According to RPBE//rev-vdW-DF2, the reaction Ir(CH2CHCH2)3* + H* → Ir(CH2CHCH2)2* + CH3CHCH2* on the Ir(111) surface (remark: this method puts whole depositions too far uphill) has a ΔrE for separately adsorbed species of -2.02 eV. At the r2SCAN+rVV10 level, an adatom of H on free-standing monolayer 1T-ZrS2 (remark: depends on the cell's size; not checked against measurements) shows a binding energy of the free neutral atom to the sheet (positive if bound) of 1.58 eV. At the LDA level, zinc blende GaN doped with 25% La on the cation sites (stress-free, Ga36La12N48 SQS supercell, one configuration) (remark: not checked against measurements; sensitive to the k-mesh or electronic state) shows a relative energy (wurtzite phase = 0) of 69.2 meV per formula unit. According to r2SCAN ΔSCF on r2SCAN+rVV10 geometries, a surface Ga atom (bonded to 4 O, and to Cl of the adsorbate; 1.0 Å below the adsorbate-free surface's top heavy atom) beside the adsorbed product of the step O-H* + TiCl4 → O-TiCl3* + HCl on OH-terminated amorphous InGaZnO4 (6.9 OH nm⁻²) (coverage 0.86 × 10¹⁴ cm⁻²) (remark: its lab check passed, but had no case like this; one small patch, and a learned potential made the glass; the surface is metastable, as it has a lower form; its calibration, in a metal, may not carry over; the product may have lower forms) has a binding energy Eb of the gallium 2p3/2 level with respect to the vacuum level of the surface without adsorbates (calibrated to one measured line) of 1122.30 eV.